First-principles data

| Formula | Space group | Case | Theory | a* | CIELAB b* | Chroma | Planar-surface αs [%] | Visible light transmittance of a film 10 nm thick [%] | Width of the photon-energy range with indefinite permittivity [eV] |
|---|---|---|---|---|---|---|---|---|---|
| Sr2Zn3Ge | Pmm2 | wavelength: 1000, thickness: 10 | r2SCAN | -6 | 17 | 18 | 46 | 43 | 0.00 |